- α-cristobalite SiO2(101) with 4.9 single silanols per nm², S atom (in C8H21HfN2S; bonded to H and Hf; accepting an H bond from O) of the adsorbed product of the step O-Hf(NEt2)3* + H2S → O-Hf(NEt2)2(SH)* + HNEt2 (earlier: Hf(NEt2)4 binds at O-H and loses NEt2 as HNEt2), coverage 0.61 per nm²: r²SCAN on r²SCAN+rVV10 geometries (remark: the product may have lower forms) initial-state Bader charge of S (no core hole) -0.51 e, q_Bader(S) with the core hole (hole charge included) -0.31 e, adsorbate Bader electron gain in the core-hole state (overstates charge transfer) 0.14